* Zr4C2TeSe (#187), Hf_Zr (site 1 of 2), 1/16 substitution: DFT-PBEsol substitution energy 0.15 eV
* (1 1 0) MnRhPtAl surface (#216), thickness t = 6.4 Å: DFT-PBEsol net moment 1.11 μB per atom